Computed values

HSE06 hybrid DFT predicts that PdOsSb (F-43m) has a V/N of 18 Å³/atom.